First-principles data

* TaSi5C6 [P3m1, no. 156]: GFN1-xTB (tight binding) minimum optical phonon frequency ω_min at the Γ point (imaginary modes negative) 63.51 cm-1
* α-cristobalite SiO2, [110]–[001] shear strain: +2.25%: BKS (force field) minimum optical phonon frequency ω_min at the Γ point (imaginary modes negative) 102.2 cm-1
* SiGe7 [P3m1, no. 156], -4.5% [0001] uniaxial strain, lateral dimensions fixed: GGA-PBEsol minimum optical phonon frequency ω_min at the Γ point (imaginary modes negative) 42.07 cm-1
* Cd2SSe [P63mc, no. 186], lattice parameters set to Hg2SSe values: GGA-PBEsol minimum optical phonon frequency ω_min at the Γ point (imaginary modes negative) 27.70 cm-1